Calculated properties

When one HCl molecule in Si₂₂C₂₂O₃₃H₆₆ model of organosilicate glass (SiCOH) with a methyl-to-silicon ratio of 1 (single-cell bottleneck, center-to-nearest-atom distance 1.46 Å in the pristine glass, closest gas–glass approach 2.29 Å between H and H) is calculated with rev-vdW-DF2 on r2SCAN+rVV10 geometries (remark: not checked against measurements; the glass is a bond-switching model; the top is approximate, as no saddle converged), the barrier to permeation (highest point of the easiest path through the glass, relative to the free gas) is 0.11 eV and the barrier to diffusion (highest point of the easiest path through the glass, relative to the lowest site) is 0.49 eV. When fcc Al(111) with one adsorbed Al atom per cell (periodic surface cell of 111 Å²) is calculated with LAK + Boltzmann transport (remark: the same calculation in r2SCAN missed its lab check), the diffuseness 1 - p of electron scattering (share of drift momentum lost, 0 if specular) is 0.555, the added resistivity times thickness per surface of a thick film is 5.36 μΩ cm nm, the diffuse-scattering cross-section per defect is 8.5 Å² and the rise in resistivity times thickness over the clean surface's, scaled to one defect per nm² is 0.82 μΩ cm nm. We ran HSE06 on r2SCAN geometries on an O atom (bonded to 1 In and 3 Ga; 3.09 Å from the defect) at interstitial H (charge -1; as H on metal; nearest metals Ga at 1.6 Å, Zn at 1.8 Å, Zn at 2.9 Å, Ga at 3.1 Å and Zn at 3.5 Å) in InGaZnO₄ in the amorphous phase (remark: such values missed their lab check; a learned potential made the glass; usually not the lowest form at this charge; includes a lasting rearrangement of the glass; the sign means little, as η is near 1) and found that its quadrupole coupling C_Q of ¹⁷O is -2.72 MHz. When gaseous Hf(CH2tBu)Cl3 (name: trichloro(neopentyl)hafnium) is calculated with PBE0-D3(BJ)//ωB97X-D3(BJ) (remark: not checked against measurements), the vertical ionization energy is 9.50 eV, the adiabatic ionization energy (the cation is rearranged) is 8.64 eV, the vertical electron affinity is 0.28 eV, the adiabatic electron affinity is 0.77 eV and the anion vertical detachment energy is 1.79 eV. When Zr on the Si site (Zr_{Si}) in β-silicon carbide (electrically neutral) is calculated with r2SCAN + T-matrix and Boltzmann transport (remark: this method missed its lab check; may not be converged in the phonon mesh; rough, as it's largely extrapolated to long waves), the lattice thermal conductivity at 300 K (1e21 defects/cm³) is 76.7 W/(m K). When Sc-doped wurtzite GaN (41.7% of cations replaced), dopants in full columns along [0001] (variable-cell relaxation to zero stress, Ga₂₈Sc₂₀N₄₈ supercell) is calculated with HSE06 on r2SCAN+rVV10 geometries (remark: this method missed its lab check), the calculated band gap (counting any defect levels) is 3.9 eV. We ran transition-state theory on rev-vdW-DF2//r2SCAN+rVV10 on (1-ethyl-1,4-cyclohexadiene)(ethylbenzene)ruthenium adsorbed on a full inhibitor layer of (dimethylamino)trimethylsilane (bound by SiMe3(NMe2) + H* → SiC3H9* + C2H7N; 2.8 per nm²), less one molecule per cell, on a-SiO₂ with a surface OH coverage of 4.1 per nm² (1.45 nm² periodic slab model) (remark: not checked against measurements; one patch of a glass that a learned potential made; the slab has a lower form; with estimated vibrations) and found that its Arrhenius activation energy of molecular desorption (250 °C) is 0.66 eV, its log10 of the rate constant of molecular desorption in s⁻¹ (150 °C) is 11.2 and its log10 of the rate constant of molecular desorption in s⁻¹ (250 °C) is 12.7. We ran r2SCAN on r2SCAN+rVV10 geometries on a Hf atom (in Cl3Hf; bonded to 3 Cl, and to 3 O of the surface) of the adsorbed product of the step O-H* + HfCl4 → O-HfCl3* + HCl on amorphous Al₂O₃ surface at a coverage of 7.2 OH per nm² (surface coverage 0.90 nm⁻²) (remark: one small patch, and a learned potential made the glass; the surface is metastable, as it has a lower form; the product may have lower forms) and found that its Bader charge of Hf (ground state) is 2.53 e, its Bader charge of Hf (with the core hole, counting its charge) is 2.58 e and its adsorbate's gain of Bader electrons with the core hole (which overstates the charge transfer) is 0.44. When gaseous HCN (name: hydrogen cyanide) is calculated with ωB97M-V without VV10//ωB97X-D3(BJ), the dipole moment is 3.06 D and the mean static electronic polarizability is 2.55 Å³. We ran PBE0-D3(BJ)//ωB97X-D3(BJ) on the gas-phase reaction SiCl(CH₃)₃ + N₂H₄ → Si(CH₃)₃(NHNH₂) + HCl (remark: the same calculation in ωB97M-V missed its lab check on activation energies) and found that its activation enthalpy at 298 K (from separated reactants, singlet path) is 65.5 kJ/mol. We ran PBE0-D3(BJ)//ωB97X-D3(BJ) on the gas-phase ion-pair formation e⁻ + SiH3(OPh) → SiH3⁺ + OPh⁻ + e⁻ (remark: not checked against measurements) and found that its thermochemical threshold energy at 0 K is 9.77 eV. We ran ωB97M-V/SMD//B3LYP-D4 with no outer waters on the aqueous conversion of [Hf(HO2)2(O2)(OH)2]²⁻ (distorted pentagonal bipyramidal, singlet, ligand bound by 4 O and 1 OH, protonated at O and coordinated O) to [Hf(HO2)3(OH)3]²⁻ (pentagonal bipyramidal, singlet, ligand bound by 3 O and 1 OH, protonated at O ×2 and coordinated O) (balanced by liquid water; ligand, in any protonation state: peroxide) (remark: not checked against measurements) and found that its standard Gibbs energy change at 25 °C is 13.5 kJ/mol. When an oxygen–silicon divacancy (V_{O}–V_{Si}) in zircon-type hafnium silicate (charge -1, spin 1/2, about C1 symmetry, nucleus: Hf with 8 O at 1.99 to 2.41 Å, 2.13 Å from the atom with the most spin) is calculated with PBEsol on HSE06 geometries (remark: this charge is never the stable one), the net spin on the atom (in its Voronoi cell) is -0.006 electrons. When the elementary step NbF₂* + * → NbF* + F* on NbSi₂(101̄2) with Si termination is calculated with rev-vdW-DF2 (remark: this method puts whole depositions too far uphill; the surface itself rearranges), the reaction energy (each species adsorbed separately) is -0.36 eV. We ran rev-vdW-DF2//r2SCAN+rVV10 on the reaction HfCp(NMe2)3 → Hf(C5H5)(NMe2)2* + NMe2* (HfCp(NMe2)3 = (cyclopentadienyl)tris(dimethylamido)hafnium) at a full inhibitor layer of butanal (bound by butanal → C4H7O* + ½ H2; 3.8 per nm²) on clean ruthenium (0001) surface (1.57 nm² periodic slab model) (remark: not checked against measurements; an unconfirmed saddle) and found that its transition-state energy (relative to the separated reactants) is 1.85 eV, its activation barrier (from the adsorbed state) is 2.44 eV and its shift of the transition-state energy by the inhibitor (inhibited less uninhibited surface, each at its best site) is 3.63 eV. When reacted SiMe3(NMe2) (split into C4H12NSi (on Al and N) and CH3 (on Al)) on clean AlN(101̄0) (surface coverage 1.08 nm⁻²) is calculated with r2SCAN on r2SCAN+rVV10 geometries (remark: other products may be lower), the shift of the vacuum level by the adsorbate (relative to the adsorbate-free surface) is -0.80 eV. We ran LAK on r2SCAN geometries on an O atom (bonded to 3 Ga; to 4 Ga without the defect; 2.28 Å from the defect) at an O vacancy (charge 0; the missing O was bonded to 3 Ga; nearest metals Ga at 1.5 Å, Ga at 1.9 Å, Ga at 2.5 Å, Ga at 3.1 Å and Ga at 3.5 Å) in amorphous gallium-zinc oxide (5:1 Ga:Zn) (remark: such values missed their lab check; a learned potential made the glass) and found that its quadrupole coupling C_Q of ¹⁷O is 4.77 MHz. When a full inhibitor layer of hexafluoroacetylacetone (enol) (bound by Hhfac → C5HO2F6* + ½ H2) on bare W(110) (1.48 nm² cell, 2.0 molecules per nm²) is calculated with optB88-vdW//r2SCAN+rVV10 (remark: r2SCAN+rVV10 missed its lab check on layers' densities and losses), the mean reaction energy per molecule is -3.83 eV and the reaction energy of putting back the most weakly held molecule is -3.83 eV. When the gas-phase reaction TiCl3(NHEt) → TiCl3 + NHEt is calculated with ωB97M-V//PBE0-D3(BJ) (remark: not checked against measurements; unsure, as CCSD(T) disagrees), the bond dissociation enthalpy at 298 K is 298.0 kJ/mol, the Gibbs energy of reaction at 298 K and 1 bar is 247 kJ/mol, the Gibbs energy of reaction at 500 K and 1 bar is 211 kJ/mol and the Gibbs energy of reaction at 700 K and 1 bar is 175 kJ/mol. When a Hf atom (in C6H18HfN3; bonded to 3 N, and to 2 O of the surface) of reacted Hf(NMe2)4 (split into C6H18HfN3 (on Mo and O) and C2H6N (on Mo)) on (110) surface of molybdenum with a 2×1 superstructure of oxygen in threefold hollows at half-monolayer coverage (surface coverage 0.89 nm⁻²) is calculated with r2SCAN on r2SCAN+rVV10 geometries (remark: other products may be lower), the Bader charge of Hf (ground state) is 2.39 e, the Bader charge of Hf (with the core hole, counting its charge) is 2.32 e and the adsorbate's gain of Bader electrons with the core hole (which overstates the charge transfer) is 0.79. When Ta(NMe2)5 adsorbed on hydroxylated monoclinic HfO2(-111), with 2.3 terminal OH, 2.3 bridging OH and 2.3 H2O per nm² (0.76 intact molecules per nm²) is calculated with r2SCAN+rVV10, the shortest hydrogen bond (O-H···N, from the surface's H to the acceptor) is 1.73 Å, the largest change in Ta-N bond length on adsorption is 0.094 Å, the largest change in C-N bond length on adsorption is 0.012 Å and the largest change in C-H bond length on adsorption is -0.012 Å. We ran CCSD(T)//ωB97X-D3(BJ) on the Hf(OH)₃⁺ + F + 2e⁻ channel in electron ionization of gaseous HfF(OH)₃ (remark: not checked against measurements) and found that its thermochemical threshold energy at 0 K is 13.38 eV. When Sc_ad on free-standing ML 2H-WSe₂ is calculated with HSE06 (remark: the same atoms are lower as another defect; not checked against measurements), the formation energy when neutral (from hcp Sc) is 2.78 eV. When the gas-phase dissociative electron attachment e⁻ + C5F10O → (CF3)2CFCO⁻ (as loosely held pieces) + CF3 (parent molecule: perfluoro(3-methyl-2-butanone)) is calculated with B2GP-PLYP-D3(BJ)//ωB97X-D3(BJ) (remark: not checked against measurements), the thermochemical threshold energy at 0 K is 0.80 eV. We ran binary-encounter-Bethe (BEB) theory on Hartree-Fock orbitals with an ωB97M-V threshold on gaseous IrO2I (name: iododioxoiridium) (remark: not checked against measurements; Hartree-Fock's electronic state may differ from DFT's) and found that its peak total electron-impact ionization cross section is 11.1 Å² and its electron energy at the peak of the ionization cross section is 78 eV. When the reaction [C2F3O2]* + HfCp(NMe2)3 → NMe2* + [C2F3O2]Hf(C5H5)(NMe2)2 (HfCp(NMe2)3 = (cyclopentadienyl)tris(dimethylamido)hafnium) at a full inhibitor layer of CF3COOH (bound by CF3COOH + NH2* → C2O2F3* + NH3; 3.4 per nm²), less one molecule per cell, on amorphous Si₃N₄ with 4.3×10¹⁴ cm⁻² NH₂ and 4.3×10¹⁴ cm⁻² NH (A = 1.16 nm², P = 10 Pa) is calculated with transition-state theory on rev-vdW-DF2//r2SCAN+rVV10 (remark: not checked against measurements; a higher saddle may lie on the way; an unconfirmed saddle; its edge-sharing tetrahedra may be unusually reactive; one patch of a glass that a learned potential made; the slab has a lower form; with estimated vibrations), the log10 of the rate constant of the reaction from the adsorbed state in s⁻¹ (250 °C) is -24.2. We ran LDA on cation-codoped polar orthorhombic ZrO₂ containing Lu (6.25% of cation sites) and Nb (6.25% of cation sites) (zero stress, single Zr₂₈Lu₂Nb₂O₆₄ SQS, homogeneous polarization switching via the tetragonal phase) (remark: not checked against measurements) and found that its switching barrier is 34.8 meV per formula unit, its energy of the reversed state relative to the start, with the dopants left in place is -2.2 meV per formula unit and its spontaneous polarization (half the charge switched along c) is 56.6 μC/cm². We ran r2SCAN on Si substituting for Sc at the coincidence interface of Al3Sc(111) with Ta-terminated WC-type TaN(0001) (one solute atom per 0.87 nm², matched at 1:4 surface cells, rotated by 0°, TaN strained by -1.6% and -1.6%) (remark: not checked against measurements; an idealized interface, with no sites tried inside the TaN; the host has moments that may be an artifact; the conductor would break within itself first) and found that its free-surface segregation energy from a substitutional site in bulk Al3Sc (negative if bound) (solute on the Al3Sc fracture surface) is -0.98 eV. We ran DD-PBE0 on HSE06 geometries on a vacancy of Sn in rutile SnO2 (P42/mnm) (charge -3, spin 1/2, about C1 symmetry) and found that its net spin on all the O atoms is 1.01 electrons and its net spin on all the Sn atoms is -0.01 electrons. We ran transition-state theory on r2SCAN-D4//PBE0-D3(BJ) on the gas-phase reaction HfCp2(OtBu)2 → HfCp2(OH)(OtBu) + Me2C=CH2 (remark: not checked against measurements) and found that its log10 of the high-pressure rate constant in s⁻¹ (200 °C) is -11.9, its log10 of the high-pressure rate constant in s⁻¹ (300 °C) is -7.4 and its log10 of the high-pressure rate constant in s⁻¹ (400 °C) is -4.3. We ran LAK on B₂Ir₆Sn₅ (P6̄2m) (r2SCAN-relaxed structure) and found that its product ρλ of resistivity and mean free path (constant mean free path, along a) is 40.3 ×10⁻¹⁶ Ω m², its product ρλ of resistivity and mean free path (constant mean free path, along c) is 18.9 ×10⁻¹⁶ Ω m² and its product ρλ of resistivity and mean free path (constant mean free path, from the conductivity's mean over directions) is 29.3 ×10⁻¹⁶ Ω m². When an ordered monolayer of the thiol C4H10S (R-SH → RS* + ½ H2, R = butyl) on bare Ta(110) substrate (surface density 4.35 molecules per nm², 1 in each cell) is calculated with optB88-vdW on rev-vdW-DF2 geometries (remark: not checked against measurements; noisy by about 0.05 eV), the work function of the uncoated surface is 4.99 eV.